First-principles data

AMSET without the carriers' screening of phonons (r²SCAN's bands fitted to HSE06's, without spin-orbit coupling) predicts that arsenic(III) telluride (As2Te3) (Pnn2) (temperature: 300, bands: hse06, carriers: holes, doping: 19) has a rate at which polar phonons scatter holes in the pure crystal at 300 K of 26.6 per ps and a Seebeck coefficient with 10¹⁹ holes per cm³ at 300 K by AMSET of 362 μV/K.

AMSET without the carriers' screening of phonons (r²SCAN's bands fitted to HSE06's, with spin-orbit coupling) predicts that half-Heusler TiNiGe (temperature: 300, bands: hse06, carriers: holes, doping: 19) has a rate at which polar phonons scatter holes in the pure crystal at 300 K of 13.2 per ps and a Seebeck coefficient with 10¹⁹ holes per cm³ at 300 K by AMSET of 449 μV/K.